1. WCoB (space group Pnma): r2SCAN meta-GGA volume-normalised absorption cross-section of a small spherical particle in water over 400–700 nm 10 μm²/μm³, volume-normalised absorption cross-section of a small spherical particle in water over 700–1350 nm 2.9 μm²/μm³
2. Mn1 Pd1 Ti4 (space group P4/mmm): r2SCAN meta-GGA volume-normalised absorption cross-section of a small spherical particle in water over 400–700 nm 15 μm²/μm³, volume-normalised absorption cross-section of a small spherical particle in water over 700–1350 nm 4.5 μm²/μm³
3. B2 Ba3 Ni7 (space group R3̄m): r2SCAN meta-GGA volume-normalised absorption cross-section of a small spherical particle in water over 400–700 nm 15 μm²/μm³, volume-normalised absorption cross-section of a small spherical particle in water over 700–1350 nm 5.7 μm²/μm³
4. Nb2 Rh1 Ti1 (space group P4mm): r2SCAN meta-GGA volume-normalised absorption cross-section of a small spherical particle in water over 400–700 nm 12 μm²/μm³, volume-normalised absorption cross-section of a small spherical particle in water over 700–1350 nm 3.2 μm²/μm³
5. La1 P2 Pt2 Sr1 (space group P6₃/mmc): r2SCAN meta-GGA volume-normalised absorption cross-section of a small spherical particle in water over 400–700 nm 19 μm²/μm³, volume-normalised absorption cross-section of a small spherical particle in water over 700–1350 nm 5.5 μm²/μm³
6. Ta3 W1 (space group R3̄m): r2SCAN meta-GGA volume-normalised absorption cross-section of a small spherical particle in water over 400–700 nm 14 μm²/μm³, volume-normalised absorption cross-section of a small spherical particle in water over 700–1350 nm 6.2 μm²/μm³
7. Cu1 Ni2 Zn9 (space group P1̄): r2SCAN meta-GGA volume-normalised absorption cross-section of a small spherical particle in water over 400–700 nm 13 μm²/μm³, volume-normalised absorption cross-section of a small spherical particle in water over 700–1350 nm 5.1 μm²/μm³
8. Ca1 Ge1 Ni1 (space group P2₁/c): r2SCAN meta-GGA volume-normalised absorption cross-section of a small spherical particle in water over 400–700 nm 22 μm²/μm³, volume-normalised absorption cross-section of a small spherical particle in water over 700–1350 nm 5.8 μm²/μm³
9. Sr2AuAl7 (space group P-4m2): r2SCAN meta-GGA volume-normalised absorption cross-section of a small spherical particle in water over 400–700 nm 11 μm²/μm³, volume-normalised absorption cross-section of a small spherical particle in water over 700–1350 nm 5.0 μm²/μm³
10. A15 Mo3Os (space group Pm-3n): r2SCAN meta-GGA volume-normalised absorption cross-section of a small spherical particle in water over 400–700 nm 8.9 μm²/μm³, volume-normalised absorption cross-section of a small spherical particle in water over 700–1350 nm 2.6 μm²/μm³
11. Cu2 Pd2 Pt3 (space group C2/m): r2SCAN meta-GGA volume-normalised absorption cross-section of a small spherical particle in water over 400–700 nm 15 μm²/μm³, volume-normalised absorption cross-section of a small spherical particle in water over 700–1350 nm 2.6 μm²/μm³
12. Ag1 Cu1 Zn6 (space group Pmm2): r2SCAN meta-GGA volume-normalised absorption cross-section of a small spherical particle in water over 400–700 nm 9.3 μm²/μm³, volume-normalised absorption cross-section of a small spherical particle in water over 700–1350 nm 5.0 μm²/μm³
13. HfPd7Ga2 (space group I4/mmm): r2SCAN meta-GGA volume-normalised absorption cross-section of a small spherical particle in water over 400–700 nm 13 μm²/μm³, volume-normalised absorption cross-section of a small spherical particle in water over 700–1350 nm 3.3 μm²/μm³
14. Fe4 Sb1 Zr1 (space group F4̄3m): r2SCAN meta-GGA volume-normalised absorption cross-section of a small spherical particle in water over 400–700 nm 11 μm²/μm³, volume-normalised absorption cross-section of a small spherical particle in water over 700–1350 nm 3.1 μm²/μm³
15. Ga3 Rh1 Sr2 (space group P6₃/mmc): r2SCAN meta-GGA volume-normalised absorption cross-section of a small spherical particle in water over 400–700 nm 18 μm²/μm³, volume-normalised absorption cross-section of a small spherical particle in water over 700–1350 nm 6.6 μm²/μm³
16. Rb3Ag2CdCl9 (space group P-3m1): r2SCAN+rVV10 volume-normalised absorption cross-section of a small spherical particle in water over 400–700 nm 5.8 μm²/μm³, volume-normalised absorption cross-section of a small spherical particle in water over 700–1350 nm 34 μm²/μm³
17. La3 Ni2 Si4 Zn2 (space group Immm): r2SCAN meta-GGA volume-normalised absorption cross-section of a small spherical particle in water over 400–700 nm 17 μm²/μm³, volume-normalised absorption cross-section of a small spherical particle in water over 700–1350 nm 7.7 μm²/μm³
18. C1 Sn1 Ti3 (space group Cmcm): r2SCAN meta-GGA volume-normalised absorption cross-section of a small spherical particle in water over 400–700 nm 14 μm²/μm³, volume-normalised absorption cross-section of a small spherical particle in water over 700–1350 nm 5.7 μm²/μm³
19. N2 Pt1 Zr4 (space group Cmcm): r2SCAN meta-GGA volume-normalised absorption cross-section of a small spherical particle in water over 400–700 nm 18 μm²/μm³, volume-normalised absorption cross-section of a small spherical particle in water over 700–1350 nm 4.9 μm²/μm³
20. C1 Fe1 Ga1 Y2 (space group P4/mmm): r2SCAN meta-GGA volume-normalised absorption cross-section of a small spherical particle in water over 400–700 nm 16 μm²/μm³, volume-normalised absorption cross-section of a small spherical particle in water over 700–1350 nm 7.5 μm²/μm³
21. Ga2 Hf1 Sc1 (space group P4/mmm): r2SCAN meta-GGA volume-normalised absorption cross-section of a small spherical particle in water over 400–700 nm 13 μm²/μm³, volume-normalised absorption cross-section of a small spherical particle in water over 700–1350 nm 7.1 μm²/μm³
22. Co1 Ir1 La6 Sn2 (space group C2/m): r2SCAN meta-GGA volume-normalised absorption cross-section of a small spherical particle in water over 400–700 nm 14 μm²/μm³, volume-normalised absorption cross-section of a small spherical particle in water over 700–1350 nm 5.4 μm²/μm³
23. Bi2 Sb2 Te3 (space group R3̄m): r2SCAN+rVV10 volume-normalised absorption cross-section of a small spherical particle in water over 400–700 nm 8.3 μm²/μm³, volume-normalised absorption cross-section of a small spherical particle in water over 700–1350 nm 2.0 μm²/μm³
24. La3 Pt7 Rh2 (space group R3̄m): r2SCAN meta-GGA volume-normalised absorption cross-section of a small spherical particle in water over 400–700 nm 14 μm²/μm³, volume-normalised absorption cross-section of a small spherical particle in water over 700–1350 nm 3.7 μm²/μm³
25. Ag2 Y1 Zn4 (space group I4/mmm): r2SCAN meta-GGA volume-normalised absorption cross-section of a small spherical particle in water over 400–700 nm 15 μm²/μm³, volume-normalised absorption cross-section of a small spherical particle in water over 700–1350 nm 5.0 μm²/μm³
26. Ni3Tl2S2 (space group R-3m): r2SCAN meta-GGA volume-normalised absorption cross-section of a small spherical particle in water over 400–700 nm 17 μm²/μm³, volume-normalised absorption cross-section of a small spherical particle in water over 700–1350 nm 7.0 μm²/μm³
27. Ag8 S1 Te2 (space group C2/m): r2SCAN meta-GGA volume-normalised absorption cross-section of a small spherical particle in water over 400–700 nm 14 μm²/μm³, volume-normalised absorption cross-section of a small spherical particle in water over 700–1350 nm 8.5 μm²/μm³
28. Ca2LaGa3 (space group Cmmm): r2SCAN meta-GGA volume-normalised absorption cross-section of a small spherical particle in water over 400–700 nm 18 μm²/μm³, volume-normalised absorption cross-section of a small spherical particle in water over 700–1350 nm 5.6 μm²/μm³
29. Al4 Ca1 Pd1 (space group Cmcm): r2SCAN meta-GGA volume-normalised absorption cross-section of a small spherical particle in water over 400–700 nm 14 μm²/μm³, volume-normalised absorption cross-section of a small spherical particle in water over 700–1350 nm 4.5 μm²/μm³
30. BaSrRh2Sn2 (space group P4mm): r2SCAN meta-GGA volume-normalised absorption cross-section of a small spherical particle in water over 400–700 nm 22 μm²/μm³, volume-normalised absorption cross-section of a small spherical particle in water over 700–1350 nm 6.1 μm²/μm³
31. Cu1 La2 Pd4 Sb3 (space group P4̄m2): r2SCAN meta-GGA volume-normalised absorption cross-section of a small spherical particle in water over 400–700 nm 19 μm²/μm³, volume-normalised absorption cross-section of a small spherical particle in water over 700–1350 nm 8.0 μm²/μm³
32. Ag5 P1 Se6 (space group C2/m): r2SCAN meta-GGA volume-normalised absorption cross-section of a small spherical particle in water over 400–700 nm 19 μm²/μm³, volume-normalised absorption cross-section of a small spherical particle in water over 700–1350 nm 9.3 μm²/μm³